First-principles data

PBEsol on HSE06 geometries run on wurtzite AlN (P63mc), Tc on Al's site, charge -1, spin 5/2, about C3v symmetry, nucleus: Al with 4 N at 1.85 to 1.90 Å, 3.07 Å from the atom with the most spin, mean of 3 alike finished: quadrupole coupling constant CQ(²⁷Al) = -3.63 MHz, Voronoi spin population of the atom = 0.028 electrons
HSE06 run on alpha-Al2O3 (R-3c), Li on Al's site, charge -1, spin 1/2, about C1 symmetry, nucleus: Al with 6 O at 1.86 to 1.95 Å, 1.92 Å from the atom with the most spin finished: quadrupole coupling constant CQ(²⁷Al) = 4.79 MHz, asymmetry parameter η = 0.81, Voronoi spin population of the atom = -0.005 electrons, PAW-sphere s spin population of the atom = -0.002 electrons, p-projected spin magnetization within the atom's PAW sphere = -0.004 electrons, d-projected spin magnetization within the atom's PAW sphere = -0.001 electrons